DFT results

Q: What does r2SCAN give for CuSi2 (Fm-3m)?
A: The volumetric mass density is 4.50 g/cc, the atomization energy per atom is 4.16 eV atom⁻¹ and the density of states at the Fermi energy is 0.313 per eV per atom.

Task: estimate the r2SCAN+rVV10 result for orthorhombic Bi2Se3 (Pnma).
Answer: volumetric mass density 7.65 g/cc, formation energy with respect to competing phases 11 meV atom⁻¹ and atomization energy per atom 3.07 eV atom⁻¹
Measurements on Bi2Se3 (R-3m) find a density of 7500 kg/m³ and a cohesive energy of 2.62 eV per atom (heats of formation).

Q: What does r2SCAN give for Ti3ON (R3c)?
A: The volumetric mass density is 5.19 g/cc, the formation energy with respect to competing phases is 51 meV atom⁻¹, the atomization energy per atom is 6.28 eV atom⁻¹ and the density of states at the Fermi energy is 0.58 per eV per atom.

Q: What does r2SCAN give for NiRhAs (P4/nmm)?
A: The volumetric mass density is 10.01 g/cc, the formation energy with respect to competing phases is -40 meV atom⁻¹, the atomization energy per atom is 4.75 eV atom⁻¹ and the density of states at the Fermi energy is 0.14 per eV per atom.
Measurements on it find a density of 10.19 g/cm³ (zaccariniite, Cu2Sb type, calculated from X-ray cell).

Task: estimate the LDA result for La3Te2S (P-3m1).
Answer: volumetric mass density 6.71 g/cc, formation energy with respect to competing phases 20 meV atom⁻¹ and density of states at the Fermi energy 0.67 per eV per atom

Task: estimate the r2SCAN result for Pb2TiO4 (Pnma).
Answer: volumetric mass density 7.02 g/cc, formation energy with respect to competing phases 104 meV atom⁻¹ and atomization energy per atom 5.17 eV atom⁻¹

Task: estimate the r2SCAN result for Dy3MoO7 (C2221).
Answer: volumetric mass density 8.05 g/cc and formation energy with respect to competing phases 39 meV atom⁻¹

Q: What does r2SCAN give for spherocobaltite (CoCO3)?
A: The volumetric mass density is 4.27 g/cc, the formation energy with respect to competing phases is -64 meV atom⁻¹ and the atomization energy per atom is 5.56 eV atom⁻¹.
When CoCO3 (R-3c) is measured, the density is 4.13 g/cm³ (288 to 298 K).

Q: What does r2SCAN give for CuCd2GaSe4 (I-42m)?
A: The volumetric mass density is 5.57 g/cc, the formation energy with respect to competing phases is 22 meV atom⁻¹ and the atomization energy per atom is 3.02 eV atom⁻¹.

Q: What does r2SCAN+rVV10 give for Mg8Cd16Zn7CoSe32 (I-4)?
A: The volumetric mass density is 5.00 g/cc, the formation energy with respect to competing phases is 15 meV atom⁻¹ and the atomization energy per atom is 3.08 eV atom⁻¹.

Task: estimate the r2SCAN+rVV10 result for Tl2SiSe3 (P-1).
Answer: volumetric mass density 6.51 g/cc, formation energy with respect to competing phases -7 meV atom⁻¹ and atomization energy per atom 3.48 eV atom⁻¹
Experimentally, Tl2SiSe3 (P-1) has a density of 6.49 g/cm³ (triclinic, X-ray density).

Task: estimate the r2SCAN result for Mn6AlSi (C2/m).
Answer: volumetric mass density 6.02 g/cc, formation energy with respect to competing phases 31 meV atom⁻¹, atomization energy per atom 3.66 eV atom⁻¹ and density of states at the Fermi energy 0.51 per eV per atom

Task: estimate the r2SCAN+rVV10 result for MgZnO2 (Pmc21).
Answer: volumetric mass density 4.31 g/cc, formation energy with respect to competing phases 63 meV atom⁻¹ and atomization energy per atom 4.58 eV atom⁻¹

Q: What does r2SCAN give for CeNiZn4 (P-6m2)?
A: The volumetric mass density is 7.75 g/cc, the formation energy with respect to competing phases is 7 meV atom⁻¹, the atomization energy per atom is 2.75 eV atom⁻¹ and the density of states at the Fermi energy is 0.70 per eV per atom.

Q: What does r2SCAN+rVV10 give for ZrW17Se36 (P-6m2)?
A: The volumetric mass density is 8.95 g/cc, the formation energy with respect to competing phases is 30 meV atom⁻¹, the atomization energy per atom is 5.19 eV atom⁻¹ and the density of states at the Fermi energy is 0.20 per eV per atom.

Task: estimate the r2SCAN result for Bi3ScS6 (P21/m) (no spin).
Answer: volumetric mass density 6.07 g/cc and atomization energy per atom 3.66 eV atom⁻¹

Task: estimate the r2SCAN result for Ag16Cu8PdO4(PO4)7 (P1).
Answer: volumetric mass density 6.22 g/cc, formation energy with respect to competing phases 109 meV atom⁻¹ and atomization energy per atom 4.17 eV atom⁻¹

Q: What does r2SCAN+D4 give for Zn(NO3)2·2H2O (P21/c)?
A: The volumetric mass density is 2.66 g/cc and the formation energy with respect to competing phases is -3 meV atom⁻¹.

Q: What does r2SCAN give for Ir2MnGa (Fm-3m)?
A: The volumetric mass density is 15.25 g/cc, the formation energy with respect to competing phases is -15 meV atom⁻¹, the atomization energy per atom is 5.58 eV atom⁻¹ and the density of states at the Fermi energy is 0.43 per eV per atom.

Task: estimate the r2SCAN result for HfZr2N4 (Cmc21).
Answer: volumetric mass density 8.16 g/cc and atomization energy per atom 7.09 eV atom⁻¹

Task: estimate the r2SCAN result for ScTiAs (P4/nmm).
Answer: volumetric mass density 5.20 g/cc, formation energy with respect to competing phases -57 meV atom⁻¹, atomization energy per atom 4.98 eV atom⁻¹ and density of states at the Fermi energy 0.78 per eV per atom

Q: What does r2SCAN give for RuNbO4 (I41md)?
A: The volumetric mass density is 6.39 g/cc, the formation energy with respect to competing phases is 18 meV atom⁻¹, the atomization energy per atom is 6.13 eV atom⁻¹ and the density of states at the Fermi energy is 0.11 per eV per atom.

Q: What does r2SCAN give for W3B2 (Cmmm)?
A: The volumetric mass density is 16.61 g/cc, the formation energy with respect to competing phases is 24 meV atom⁻¹, the atomization energy per atom is 7.54 eV atom⁻¹ and the density of states at the Fermi energy is 0.38 per eV per atom.

Q: What does B3LYP give for Cu8Sn3TaS12 (P1)?
A: The volumetric mass density is 4.62 g/cc and the formation energy with respect to competing phases is 69 meV atom⁻¹.

Q: What does r2SCAN+rVV10 give for Li2Ba5W3O15 (P63mc)?
A: The volumetric mass density is 7.34 g/cc, the formation energy with respect to competing phases is -21 meV atom⁻¹ and the atomization energy per atom is 6.21 eV atom⁻¹.

Task: estimate the r2SCAN+U result for KFeTi3O8 (Cm).
Answer: volumetric mass density 3.98 g/cc and formation energy with respect to competing phases 22 meV atom⁻¹

Q: What does r2SCAN give for ε-NbN (P63/mmc)?
A: The volumetric mass density is 8.17 g/cc, the formation energy with respect to competing phases is 246 meV atom⁻¹, the atomization energy per atom is 6.70 eV atom⁻¹ and the density of states at the Fermi energy is 0.65 per eV per atom.
Experiment gives NbN (fcc, Fm-3m) a density of 8.47 g/cm³. Experiment gives NbN (phase not stated) a cohesive energy of 347 kcal/mol.

Q: What does r2SCAN give for Ca5LaGeSbN2 (Pmmm)?
A: The volumetric mass density is 4.05 g/cc, the formation energy with respect to competing phases is 14 meV atom⁻¹, the atomization energy per atom is 4.21 eV atom⁻¹ and the density of states at the Fermi energy is 0.00 per eV per atom.

Task: estimate the r2SCAN+U result for AgZn7Ni8O16 (R-3m).
Answer: volumetric mass density 6.98 g/cc, formation energy with respect to competing phases 84 meV atom⁻¹ and density of states at the Fermi energy 0.06 per eV per atom

Q: What does r2SCAN+U give for Y2Mo4O15 (P21/c)?
A: The volumetric mass density is 3.98 g/cc and the formation energy with respect to competing phases is -8 meV atom⁻¹.

Q: What does r2SCAN give for Ga8Sb7N (F-43m)?
A: The volumetric mass density is 5.64 g/cc, the formation energy with respect to competing phases is 201 meV atom⁻¹, the atomization energy per atom is 2.92 eV atom⁻¹ and the density of states at the Fermi energy is 0.23 per eV per atom.

Q: What does r2SCAN give for NiAsO3 (P1)?
A: The volumetric mass density is 5.09 g/cc, the formation energy with respect to competing phases is 54 meV atom⁻¹ and the atomization energy per atom is 4.46 eV atom⁻¹.